When Er4Ir7Ge6 (Im-3m) is calculated with r2SCAN, the enthalpy of formation is -1.0 eV/atom.
We ran r2SCAN+rVV10 on Cs2Ac2HfS6 (C2/m) and found that its V_zz at the Cs nucleus is -10.9 ×10²¹ V/m², its asymmetry parameter η of the Cs EFG tensor is 0.22, its magnitude of e²qQ/h at the Cs site is 0.904 MHz, its maximum cesium nuclear quadrupole resonance (NQR) frequency is 0.193 MHz, its V_zz at the Ac nucleus is 19.7 ×10²¹ V/m² and its asymmetry parameter η of the Ac EFG tensor is 0.14.
We ran r2SCAN on Ba4PbO5 (I4) and found that its mass density is 6.73 g/cm^3.
We ran r2SCAN+rVV10 on Au2SnTe3 (P-3m1) and found that its unscreened plasma frequency is 4.62 eV, its Fermi-surface rms average of v_F is 7.28 ×10⁵ m/s, its resistivity–mean free path product (ρλ) is 18.0 ×10⁻¹⁶ Ω m², its lowest plasma frequency ω_p is 4.48 eV, its maximum Drude plasma frequency is 4.88 eV and its ρ_0λ along the best axis is 16.4 ×10⁻¹⁶ Ω m².
When YAl4 (Imma) is calculated with r2SCAN, the D(E_F) is 0.26 per eV per atom.
When Sr2CaP4 (Fdd2) is calculated with r2SCAN+rVV10 shifted to the HSE06 gap, the calculated absorption edge offset above E_g is 0.28 eV, the direct absorption edge (α = 10 μm⁻¹) is 1.98 eV, the direct absorption coefficient at 589 nm is 17 per μm and the theoretical maximum power conversion efficiency of a 0.5 μm thick solar cell from direct absorption is 23.1 %.
When U2Mn2C3 (C2/m) is calculated with r2SCAN, the absorption cross section per unit volume of a small sphere in water from 400 to 700 nm is 13 μm²/μm³ and the absorption cross section per unit volume of a small sphere in water from 700 to 1350 nm is 3.7 μm²/μm³.
When Cs4La3PaSe8 (R-3m) is calculated with r2SCAN+rVV10, the magnetic moment per atom is 0.0 μB/atom.